First-principles data

r²SCAN predicts that an In atom (with a share of the trapped electrons; neighbours O at 2.09, 2.12 and 2.19 Å; nearest metal Zn at 2.65 Å; 1.49 Å from the defect) at an O vacancy (charge 0; the missing O was bonded to 1 In and 3 Zn; nearest metals In at 1.5 Å, Zn at 2.0 Å, Zn at 2.1 Å, Zn at 2.2 Å and Ga at 3.9 Å) in glassy InGaZnO₄ (remark: not checked against measurements; a learned potential made the glass; with the core hole its sign may differ) has an initial-state In 1s core-level binding energy shift relative to the In average in the defect-free film of 0.46 eV and an initial-state chemical shift of the In 1s XPS binding energy from the same atom's defect-free value of 0.64 eV.